Simulation summary

With r2SCAN+SOC, we obtain for a (010)-oriented surface of Hf₂TiC₂ (#12) (9.2 Å thick layer) a calculated band gap of 0.00 eV.
Calculations on the point defect Cl_Te (site 2 of 2) in Cd₃Zn₃S₄Te₂ (#156) (on 1 of 8 sublattice sites) with PBEsol yield a ΔE_sub of 0.16 eV.
Calculations on Sn₂BiSbS₅ (#8) with mBJ (remark: doubtful: the gap is so narrow that the bands may be inverted) yield a CBM effective mass of 0.24 m0.
With HSE06, we obtain for the point defect Zn_Cu in Sc₂CuSi₃ (#69) (on 1 of 6 sublattice sites) a ΔE_sub of 0.79 eV.
With v2-sregTM, we obtain for the (110) surface of Ti4MoBi (C2/m) (12.9 Å film) a calculated band gap of 0.00 eV.
Calculations on the point defect V_Rb× in Rb₂PdAgF₆ (#139) (calculated in a cell of 30 atoms) with HSE06 (remark: doubtful: the run may have ended in a false, metastable or unconverged electronic or spin state) yield a D(E) averaged from about 0.4 eV below to about 0.4 eV above E_F of 0.248 states/eV per atom.
Calculations on a (101)-oriented surface of Mg₄Pt₅Al (#123) (8.6 Å thick layer) with HSE06 (remark: doubtful: it includes the strain energy of another functional's geometry) yield a surface formation energy of 1.79 J m-2.
Calculations on the (001) surface of Co2Ni (I41/amd) (10.3 Å film) with HSE06 (remark: doubtful: it includes the strain energy of another functional's geometry) yield a surface formation energy of 1.31 J m-2.